Simulation summary

ThAgIn (P63/mmc) / r2SCAN meta-GGA / minimum silver–indium bond distance d_min 2.88 angstrom / minimum thorium–silver bond distance d_min 3.35 angstrom
CuCr2O4 (copper(II) chromite) (I4_1/amd, tetragonal) / r2SCAN meta-GGA / minimum copper–oxygen bond distance d_min 1.96 angstrom / minimum chromium–oxygen bond distance d_min 1.98 angstrom
MgCd2ZnTe4 (I-4, tetragonal) / r2SCAN+rVV10 / minimum zinc–tellurium bond distance d_min 2.64 angstrom / minimum magnesium–tellurium bond distance d_min 2.77 angstrom / minimum cadmium–tellurium bond distance d_min 2.82 angstrom
Nb2Cr2C3 (C2/m, monoclinic) / r2SCAN meta-GGA / minimum chromium–carbon bond distance d_min 1.96 angstrom / minimum niobium–carbon bond distance d_min 2.16 angstrom